Computed values

At the r²SCAN level, orthorhombic Ag3Cu2Pd2 (Cmmm, No. 65) shows an interband ε2 (3 eV) of 8.6 and an interband ε2 (5 eV) of 4.2.
According to r²SCAN, hexagonal IrMnSi (P-62m, No. 189) has a states at the Fermi level per eV per atom of its element (Mn 3d) of 0.28, a states at the Fermi level per eV per atom of its element (Ir 5d) of 0.22 and a states at the Fermi level per eV per atom of its element (Si 3p) of 0.16.
At the r²SCAN level, orthorhombic NiMgY (Pmma, No. 51) shows a formation energy of -0.27 eV/atom.
At the r²SCAN level, rhombohedral ZrSrP2 (R-3m, No. 166) shows an elastic constant (C11) of 149 GPa, an elastic constant (C12) of 39.1 GPa, an elastic constant (C13) of 51.3 GPa, an elastic constant (C33) of 150 GPa, an elastic constant (C44) of 67.3 GPa and an elastic constant (C14) of 21.7 GPa.
According to r²SCAN, monoclinic MoTiSb4 (Cm, No. 8) has an absorption of a small sphere in water (400 to 700 nm) of 7.9 μm²/μm³ and an absorption of a small sphere in water (700 to 1350 nm) of 2.7 μm²/μm³.
According to r2SCAN+rVV10, orthorhombic ScLa3Sb2 (Immm, No. 71) has a volume of 30.8 Å³/atom.
At the HSE level, tetragonal FeRb2F5 (P4/mmm, No. 123) shows a sizes of the largest moments within atomic spheres (Fe) of 4.08 μB and a sizes of the largest moments within atomic spheres (F) of 0.10 μB. When FeRb2F5 (Pnma) is measured, the ordered moment is 3.5 μB (for Fe, 0 K, neutron diffraction).
According to r²SCAN, hexagonal AlGaCr4C2 (P-6m2, No. 187) has a plasma frequency of 2.66 eV, a rms Fermi velocity of 2.61 ×10⁵ m/s, a resistivity times mean free path of 19.0 ×10⁻¹⁶ Ω m², a lowest plasma frequency of 1.67 eV, a highest plasma frequency of 3.04 eV and a resistivity times mean free path along best axis of 15.1 ×10⁻¹⁶ Ω m².
According to r2SCAN+U, monoclinic Cr2Si2O7 (C2/m, No. 12) has a hole mass (along b) of 4.0 m_e, a hole mass (at 12° from [10−1]) of 5.1 m_e and a hole mass (at 5° from [101]) of 10 m_e.
According to r²SCAN, tetragonal IrCrZnO6 (P42nm, No. 102) has a plasma frequency of 0.51 eV, a rms Fermi velocity of 1.17 ×10⁵ m/s, a resistivity times mean free path of 251 ×10⁻¹⁶ Ω m², a lowest plasma frequency of 0.23 eV, a highest plasma frequency of 0.60 eV and a resistivity times mean free path along best axis of 185 ×10⁻¹⁶ Ω m².
According to r2SCAN shifted to the HSE06 gap, tetragonal BiAgCaF6 (P42nm, No. 102) has a refractive index at 589 nm (across c) of 1.59 and a refractive index at 589 nm (along c) of 1.63.
According to r²SCAN, tetragonal HgFr2Cl2F2 (I4/mmm, No. 139) has a r2SCAN gap without the coupling of 2.71 eV.
At the r2SCAN+U level, KYbFeO3 (Cmcm) shows a site moments (Yb) of -0.87 μB and a site moments (Fe) of 3.12 μB.
At the r²SCAN level, trigonal Zn8Mg3Ca (P3m1, No. 156) (remark: metallic, and in good metals electrons carry most of the heat) shows a bulk over shear modulus of 1.86, a longitudinal sound speed of 4.75 km/s, a transverse sound speed of 2.66 km/s, a mean sound speed of 2.96 km/s, a Debye temperature of 343 K and a minimum lattice thermal conductivity of 0.85 W/(m K).
At the r2SCAN shifted to the HSE06 gap level, monoclinic Na5SiP3 (P21/c, No. 14) shows a refractive index at 589 nm (along b) of 2.83, a refractive index at 589 nm (at 5° from c) of 2.86 and a refractive index at 589 nm (nearly perpendicular to the bc plane) of 3.02.
At the r2SCAN+rVV10 level, trigonal SnPb2Cs3Cl9 (P-3m1, No. 164) shows an electron effective mass of 0.34 m_e.
According to r²SCAN, Ti5FeSn3 (Pbcm) has an electrons per atom (filled shells, Ti 3d) of 3.0, a band centre from the Fermi level (filled shells, Ti 3d) of -1.47 eV, an electrons per atom (filled shells, Fe 3d) of 6.7, a band centre from the Fermi level (filled shells, Fe 3d) of -2.43 eV, an electrons per atom (filled shells, Sn 5s) of 1.4 and a band centre from the Fermi level (filled shells, Sn 5s) of -7.99 eV.
At the r²SCAN level, orthorhombic ScLi2Cl5 (Cmcm, No. 63) shows a hole mass (along c) of 1.1 m_e, a hole mass (along b) of 2.1 m_e and a hole mass (along a) of 10 m_e.
According to r²SCAN, Cu8Al2Ge (C2/m) has a volume of 12.3 Å³/atom.
At the r²SCAN level, tetragonal Zn5Ti3 (I4/mmm, No. 139) shows a plasma frequency of 3.39 eV, a rms Fermi velocity of 4.10 ×10⁵ m/s, a resistivity times mean free path of 18.7 ×10⁻¹⁶ Ω m², a lowest plasma frequency of 2.45 eV, a highest plasma frequency of 3.78 eV and a resistivity times mean free path along best axis of 15.5 ×10⁻¹⁶ Ω m².
According to r2SCAN+rVV10, rhombohedral Ca7TeBr12 (R-3, No. 148) has a field gradient Vzz (Te) of -0.006 ×10²¹ V/m² and a field gradient's asymmetry (Te) of 0.00.
At the r2SCAN+U level, orthorhombic PuNa2Br5 (Cmcm, No. 63) shows a calculated band gap of 1.84 eV.
According to r2SCAN+rVV10, K2SrInAs2 (Pmc21) has a volume of 30.2 Å³/atom.
According to r²SCAN, monoclinic Sc5Se7 (C2/m, No. 12) has a colour CIELAB (L*) of 63, a colour CIELAB (a*) of -3, a colour CIELAB (b*) of -8 and a colour CIELAB (C*) of 9.
According to r²SCAN, BaSrAl2Si2 (P-3m1) has a mean Bader charge (Ba) of 1.13 e, a mean Bader charge (Sr) of 1.34 e, a mean Bader charge (Al) of 1.17 e and a mean Bader charge (Si) of -2.41 e.
At the r²SCAN level, orthorhombic Al4Cu2Ir (Cmmm, No. 65) shows a formation energy of -0.53 eV/atom.
At the r2SCAN shifted to the HSE06 gap level, tetragonal AuAg5F8 (I-4, No. 82) shows a calculated onset above band gap of 0.02 eV, an onset of direct absorption at 10 per μm of 1.88 eV, a direct absorption at 589 nm of 1.5 per μm and an efficiency of an ideal solar cell 0.5 μm thick by direct absorption of 28.0 %.
At the r2SCAN+U level, rhombohedral V6CrSb3O24 (R3, No. 146) shows a formation energy of -2.11 eV/atom.
According to r2SCAN shifted to the HSE06 gap, Gd4Al4O11 (P1) has a calculated onset above band gap of 0.46 eV, an onset of direct absorption at 10 per μm of 3.20 eV, a direct absorption at 589 nm of 0.00 per μm and an efficiency of an ideal solar cell 0.5 μm thick by direct absorption of 7.3 %.
At the r²SCAN level, trigonal Na2BaMgP2O8 (P-3, No. 147) shows a shear modulus of 51.7 GPa, a Young's modulus of 130 GPa, a Poisson ratio of 0.25, a density of 3.90 g/cm³, a hydrostatic bulk modulus of 86.8 GPa and a universal anisotropy index of 0.08.
At the r²SCAN level, cubic ReEuBa2O6 (Fm-3m, No. 225) shows a plasma frequency of 1.59 eV, a rms Fermi velocity of 1.83 ×10⁵ m/s, a resistivity times mean free path of 37.3 ×10⁻¹⁶ Ω m² and a spin polarisation of current of 100 %.
At the r²SCAN level, tetragonal Pd4Mg3Ca (P4/mmm, No. 123) shows a colour CIELAB (L*) of 83, a colour CIELAB (a*) of -1, a colour CIELAB (b*) of 4 and a colour CIELAB (C*) of 4.